crystal, system, method, remark, "infrared intensity (per cell, field normal to the surface) [km/mol]"
a-SiO2 terminated by OH at an areal density of 4.1 nm⁻², "band of the bend of OH bonded to Si (the lower in wavenumber of 2 such; 2 modes per cell) at the reacting site after the step O-H* + SiMe3(OMe) → O-SiMe2(OMe)* + CH4, 1.5 nm² cell", PBEsol, "not checked against measurements; one small patch, and a learned potential made the glass; the product may have lower forms", 21